At the r2SCAN+rVV10 level, Zn<sub>0.67</sub>Mg<sub>0.33</sub>O with 4.17% cation-site Ce doping compensated by 4.17% cation-site vacancies in the layered-hexagonal (h-BN-type) phase, layers held planar (stress-free, one quasi-random Zn28Mg16Ce2O48 cell) (remark: the same calculation in HSE06 missed its lab check) shows a computed VBM–CBM gap (counting any defect levels) of 1.50 eV.
At the optB86b-vdW level, monolayer SnSSe on monolayer PtSe<sub>2</sub>, S-Sn-Se from the bottom, in AbC BcA stacking (sites lettered from the bottom, anions in capitals, strained to a common lattice) (remark: not checked against measurements) shows a computed VBM–CBM gap of 0.29 eV.
According to PBEsol, Ca-Ta co-doped m-ZrO<sub>2</sub> (P21/c), 6.25 cat% Ca and 12.5 cat% Ta (stress-free, one quasi-random Zr26Ta4Ca2O64 cell) (remark: not checked against measurements) has a computed VBM–CBM gap (counting any defect levels) of 3.45 eV.
At the r2SCAN+rVV10 level, the 180° polarization domain wall on the (110) plane of orthorhombic Hf<sub>0.75</sub>Zr<sub>0.25</sub>O<sub>2</sub> (space group No. 29, Pca2_1) (with the tetragonal pattern reversed and the polar layers in register, cations ordered with one Zr in each 12-atom cell) (remark: not checked against measurements) shows a computed VBM–CBM gap (of a single domain, on the supercell's k-mesh) of 4.71 eV, a computed VBM–CBM gap (with the walls, on the supercell's k-mesh) of 4.73 eV, a VBM shift relative to a single domain of -0.02 eV and a conduction band minimum relative to that of a single domain of 0.00 eV.
According to HSE06 on r2SCAN+rVV10 geometries, wurtzite GaN with Ca on 8.33% of the cation sites and Zr on 8.33% of the cation sites ((0001) film at -2% biaxial strain, one quasi-random Ga40Ca4Zr4N48 cell, lowest unconstrained path found for polarization reversal in 48 formula units) has a computed VBM–CBM gap (at the transition state) of 2.95 eV.
At the HSE06 on r2SCAN+rVV10 geometries level, polar orthorhombic (Pca21) ZrO2 ((011) film at +3% biaxial strain, uniform polarization reversal through the tetragonal structure) (remark: the tetragonal structure is distorted) shows a computed VBM–CBM gap (at the transition state) of 5.71 eV.
According to HSE06 on r2SCAN+rVV10 geometries, wz-GaN with a cation-site Cr concentration of 16.7% (stress-free, one quasi-random Ga40Cr8N48 cell) (remark: this method missed its lab check) has a computed VBM–CBM gap (counting any defect levels) of 1.35 eV.
At the HSE06 on r2SCAN+rVV10 geometries level, layered hexagonal (held flat) AlN with Be on 16.7% of the cation sites and Ti on 16.7% of the cation sites (stress-free, one quasi-random Al32Be8Ti8N48 cell) (remark: this method missed its lab check) shows a computed VBM–CBM gap (counting any defect levels) of 1.39 eV.
At the HSE06 level, Y-W co-doped m-HfO<sub>2</sub> (P21/c), 6.25 cat% Y and 3.12 cat% W (stress-free, one quasi-random Hf29Y2WO64 cell) (remark: not checked against measurements) shows a computed VBM–CBM gap (counting any defect levels) of 3.94 eV.
According to HSE06 on r2SCAN+rVV10 geometries, polar orthorhombic ZrO<sub>2</sub> (space group Pca2_1) with 3.12% of the cations replaced by V and 1.56% of the anions replaced by N (stress-free, one quasi-random Zr31VO63N cell, uniform polarization reversal with the polar and spacer layers swapping roles) has a computed VBM–CBM gap (at the transition state) of 3.98 eV.
At the HSE06 on r2SCAN+rVV10 geometries level, 6.25 cat.% Al-doped ZrO<sub>2</sub> in the m-phase (P21/c) with 1.56% of its O sites vacant for charge balance and the dopants progressively filling adjoining cation layers perpendicular to the b direction of the ferroelectric cell (stress-free, Zr30Al2O63 cell) (remark: not checked against measurements) shows a computed VBM–CBM gap (counting any defect levels) of 5.18 eV.
At the PBEsol level, Y-substituted ZnO in the zinc blende structure, 12.5% of cation sites, charge-balanced by empty cation sites (6.25% of cation sites) (stress-free, one quasi-random Zn39Y6O48 cell) (remark: the same calculation in HSE06 missed its lab check) shows a computed VBM–CBM gap (counting any defect levels) of 1.01 eV.
According to r2SCAN+rVV10, polar orthorhombic (Pca21) Hf<sub>0.5</sub>Zr<sub>0.5</sub>O<sub>2</sub> with Mg on 6.25% of the cation sites and compensating vacancies on 3.12% of the O sites (clamped to the polar phase's (111) plane at 0% biaxial strain, in its own lowest orientation, one quasi-random Hf15Zr15Mg2O62 cell) (remark: not checked against measurements) has a computed VBM–CBM gap (counting any defect levels) of 4.25 eV.
According to HSE06 on r2SCAN+rVV10 geometries, non-polar orthorhombic (Pbcn) HfO2 with C on 1.56% of the anion sites and compensating vacancies on 1.56% of the O sites (stress-free, Hf32CO62 cell) (remark: not checked against measurements) has a computed VBM–CBM gap (counting any defect levels) of 3.09 eV.
At the r²SCAN level, monoclinic (P21/c) HfO2 with Ca on 6.25% of the cation sites and Ta on 12.5% of the cation sites (stress-free, one quasi-random Hf26Ta4Ca2O64 cell) (remark: not checked against measurements) shows a computed VBM–CBM gap (counting any defect levels) of 4.07 eV.
According to rev-vdW-DF2 with spin-orbit coupling, 2L WSi<sub>2</sub>N<sub>4</sub> (parallel, AbBcBbA BcCaCcB) (at -2% biaxial strain, sites lettered from the bottom, anions in capitals) (remark: not checked against measurements) has a computed VBM–CBM gap of 2.29 eV.